Calculated properties

| compound | symmetry | method | result |
|---|---|---|---|
| CaAuF6 | P-1 | r²SCAN | electron mass (at 2° from [111]) 3.3 m_e; electron mass (at 4° from [11−1]) 35 m_e |
| Li2ScNpTe4 | P2/m, no. 10 | r2SCAN+rVV10 | electron mass (along b) 0.29 m_e; electron mass (at 3° from the normal to the bc plane) 0.49 m_e; electron mass (at 3° from c) 0.79 m_e |
| Ba3GdScS6 | R-3c | r2SCAN+rVV10 | electron mass (in the ab plane) 8.6 m_e; electron mass (along c) 0.38 m_e |
| RbAuSe2S | C2/c, no. 15 | r2SCAN+rVV10 | electron mass (at 21° from the normal to the bc plane) 0.75 m_e; electron mass (at 12° from [10−1]) 1.1 m_e; electron mass (along b) 1.8 m_e |